Compound  Space group  System  Method  Result
monoclinic Zr$_{2}$Ni$_{7}$  C2/m, no. 12  -  r2SCAN  minimum nearest-neighbour distance 2.325 Å
α-uranium trioxide  P-3m1, no. 164  (10-10)-oriented surface, 16.3 Å slab  MACE-MPA-0+D3(BJ) (machine-learned potential)  surface formation energy 0.72 J m-2